Calculated properties

DFT-PBEsol gives Mg<sub>2</sub>Cd<sub>2</sub>ZnSe<sub>5</sub> (Cm, #8) an effective mass of electrons of 0.12 m₀.
r²SCAN+D4 gives CsAgZnSe2 (Cmme) an effective mass of electrons of 0.28 m₀.
DFT (r2SCAN) gives K<sub>2</sub>NaAg<sub>3</sub>C<sub>6</sub> (C2/m, #12) an effective mass of electrons of 0.49 m₀.
hybrid DFT (HSE06) predicts that AgYTe2 (I-42d) has an effective mass of electrons of 0.92 m₀.